Calculated properties

HSE06 hybrid DFT predicts that NiMoF6 in R-3 (uniaxial [0001] strain of +1.2%) has a volume per atom of 14 A^3/atom.
r2SCAN meta-GGA predicts that Ag2PbSnO4 in P-6m2 (at 9 GPa) has a lattice constant a of 3.831 angstrom, a c-axis length of 9.738 angstrom, a calculated density of 8.126 g/cm³, an average nearest-neighbour interatomic distance of 2.119 angstrom, a shortest center-to-vertex distance in the Sn coordination polyhedron of 1.931 angstrom and a longest Sn–X distance (X = first-shell neighbor) of 1.931 angstrom.
EAM (force field) gives TiMo5Al2 in P-4m2 a volume per atom of 17 A^3/atom.
DFT (PBEsol) gives Zr3Ga4 in Immm (-0.5% biaxial strain in the (001) plane) a volume per atom of 18 A^3/atom.
PET-OMAD-S (machine-learned potential) predicts that Zr4TaC3N2 in R-3m (remark: without LO-TO splitting) has an ω_max(Γ) of 662 cm-1.
DFT (PBEsol) predicts that GaBSbAs in Pmm2 has a volume per atom of 20 A^3/atom.
DFT (PBEsol) gives Cs3NaO8 in C2/m an enthalpy of formation of -0.8 eV per atom.
PET-OMat-S (machine-learned potential) predicts that CdBi2O6 in P-31m has an elastic modulus C44 of 27.70 GPa, a ν_VRH of 0.329, a polycrystalline longitudinal sound velocity of 4.179 km/s, a transverse sound velocity vt of the polycrystalline aggregate of 2.112 km/s and a θD from elastic constants of 286.2 K.
HSE06 hybrid DFT gives CrCoPt6 in P4mm ((001) in-plane biaxial strain of +2%, no out-of-plane cell relaxation) a computed energy gap of 0.0 eV.
LAK predicts that H4Hg2N2BrCl in Pmm2 has a harmonic average of the effective mass of holes over crystal directions of 0.878 mₑ.
r2SCAN0 gives hexagonal Ga2S3 a computed energy gap of 3.9 eV. Experiment gives Ga2S3 (Cc) a band gap of 3.2 eV.
MACE-MPA-0 (machine-learned potential) gives Ni2Mo2Si3Ge in P4mm a volume per atom of 13 A^3/atom.